DFT results

With transition-state theory on rev-vdW-DF2//r2SCAN+rVV10, we obtain for the reaction [C11H19O2]* + Hf(NMe2)4 → NMe2* + [C11H19O2]Hf(NMe2)3 (Hf(NMe2)4 = tetrakis(dimethylamido)hafnium) at a full inhibitor layer of 2,2,6,6-tetramethyl-3,5-heptanedione (enol) (bound by Hthd + OH* → C11H19O2* + H2O; 1.4 per nm²) on OH-terminated amorphous SiO₂ (4.1 OH nm⁻²) (10 Pa gas pressure, 1.45 nm² cell) (remark: not checked against measurements; a higher saddle may lie on the way; one patch of a glass that a learned potential made; the reference layer relaxed to a lower form; the slab has a lower form; with estimated vibrations) a log10 of the rate constant from the adsorbed state in s⁻¹ at 250 °C of -22.4.